Computed values

Q: What does r²SCAN+rVV10 give for a surface N atom (bonded to H and Si, and to Hf of the adsorbate; 0.1 Å above the adsorbate-free surface's top heavy atom; one of 2 alike) beside the adsorbed product of the step N-H* + N-Hf(NMe2)3* → (N)2Hf(NMe2)2* + HNMe2 (earlier: Hf(NMe2)4 binds at N-H and loses NMe2 as HNMe2) on (0001) surface of β-Si3N4 with NH2 and NH coverages of 6.0 and 6.0 nm⁻² (coverage 0.67 × 10¹⁴ cm⁻²) (remark: the product may have lower forms)?
A: The bond length N-H is 1.01 Å, the bond length N-Si is 1.71 Å and the bond length N-Hf (to the adsorbate) is 2.10 Å.

Q: What does r²SCAN+rVV10 give for an N atom (in C7H20NSi, which has no bond to the surface; bonded to H, 2 C and Si; donating an H bond to O) of reacted SiMe3(NEt2) (turned into C7H20NSi (with H from the slab, with no bond to the surface)) on amorphous SiO2 with 4.1 OH groups/nm² (coverage 0.69 × 10¹⁴ cm⁻²) (remark: one small patch, and a learned potential made the glass; the surface is metastable, as it has a lower form; other products may be lower)?
A: The bond length N-H is 1.12 Å, the shortest bond length N-C is 1.49 Å, the longest bond length N-C is 1.50 Å, the bond length N-Si is 1.85 Å, the hydrogen-bond length from H to its acceptor (donated to O) is 1.44 Å and the height above the adsorbate-free surface's top heavy atom is 1.4 Å.